TASK gives In2N5P3 (space group I-4m2, tetragonal) (at 2 gigapascals) a density of states within about 0.2 eV of the Fermi energy of 0.232 states/eV per atom. MACE-MPA-0 (machine-learned potential) gives Mo4NbZr (space group F-43m, cubic) a longitudinal wave speed cL in a polycrystal of 5.669 km s⁻¹, a polycrystalline transverse sound velocity of 2.801 km s⁻¹ and a θD from the mean sound velocity of 359.7 K.